Calculated properties

Q: What does r²SCAN+rVV10 give for the (110) facet of GaTe4Tl3 [I-42m, tetragonal]?
A: The ionisation energy is 4.46 eV.

Q: What does r²SCAN+rVV10 give for the (0001) facet of CsP2Pa [R-3m, rhombohedral]?
A: The ionisation energy is 1.36 eV.

Task: estimate the r²SCAN+rVV10 result for the (11-20) surface of Cd3ZnTe4 [P3m1].
Answer: ionisation energy 5.58 eV

Task: estimate the DFT-r2SCAN result for the (110) facet of CuGe2N3 [Cmc21, orthorhombic].
Answer: ionisation energy 4.66 eV

Task: estimate the DFT-r2SCAN result for the (001) facet of B4N2O3 [Cmcm, orthorhombic].
Answer: ionisation energy 6.63 eV

Q: What does r²SCAN+rVV10 give for the (100) facet of Ga6Mg4Se13 [I-43m, cubic]?
A: The ionisation energy is 5.86 eV.

Task: estimate the DFT-r2SCAN result for the (01-12) surface of LiAuGa2O4 [P-3m1].
Answer: ionisation energy 4.47 eV

Task: estimate the r²SCAN+rVV10 result for the (100) facet of AlO4Sb [I41md, tetragonal].
Answer: ionisation energy 7.96 eV

Task: estimate the r²SCAN+rVV10 result for the (0001) facet of BSe3W [P-3m1, trigonal].
Answer: ionisation energy 5.12 eV

Task: estimate the r²SCAN+rVV10 result for the (001) facet of ordered CuIn0.5Al0.5Te2 [I-42m, tetragonal].
Answer: ionisation energy 4.81 eV

Q: What does DFT-r2SCAN give for the (010) facet of CuNaPRb [Pmmn, orthorhombic]?
A: The ionisation energy is 1.46 eV.

Q: What does DFT-r2SCAN give for the (100) facet of Ba4Ga3O18Pb2Ta3 [Imm2, orthorhombic]?
A: The ionisation energy is 6.01 eV.